formula  symmetry  system  theory  remark  E_f [eV]
GeSi2N4  Pm  neutral vacant N site (site 8 of 8), 28-atom cell, chemical potentials of the pure elements  PET-OMat-S (machine-learned potential)  -  4.97
Hf2ZrTiO8  Pm  neutral O vacancy (next to 2 Hf and 1 Ti), 24-atom cell, from the pure elements  RPBE  doubtful: it includes the strain energy of another functional's geometry  4.88
Y2PdNiBi2  R3m  neutral antisite Ni on the Pd sublattice, 24-atom cell, chemical potentials of the pure elements  LAK  doubtful: it includes the strain energy of another functional's geometry  0.52
TiSi  Cmmm  neutral interstitial H, 32-atom simulation cell, Ti-rich chemical potentials  r²SCAN  doubtful: it includes the strain energy of another functional's geometry  0.85
NaBiS2  R-3m  neutral antisite S on the Bi sublattice, 28-atom cell, chemical potentials of the pure elements  LDA  doubtful: it includes the strain energy of another functional's geometry  2.45
ε-FeSi-type NiSi  -  neutral vacant Ni site, 32-atom simulation cell, Ni-rich chemical potentials  PBEsol  -  1.17
MgCaZnO3  P3m1  neutral Zn vacancy, 24-atom cell, from the pure elements  PBE  doubtful: it includes the strain energy of another functional's geometry  5.40
Ge8S2Se3Te3  Pm  neutral Te interstitial, 32-atom cell, from the pure elements  rVV10  -  1.95
GaAlAs2  Pmc21  neutral Al-on-Ga antisite, 32-atom cell, from the pure elements  LDA  doubtful: it includes the strain energy of another functional's geometry  -0.34
CsCl  Cmmm  neutral vacant Cs site, Cl-rich chemical potentials, 32 atoms per supercell, biaxial ε_∥ = -3% in (110)  r2SCAN+rVV10  doubtful: it includes the strain energy of another functional's geometry  0.87
ordered Sc0.5In0.5N  R-3m  neutral vacant In site, 32-atom cell, chemical potentials of the pure elements  SevenNet-0 (machine-learned potential)  -  1.38
CdZn6O7  C2/m  neutral O vacancy (site 2 of 4), 42-atom cell, from the pure elements  vdW-DF-cx  doubtful: it includes the strain energy of another functional's geometry  4.12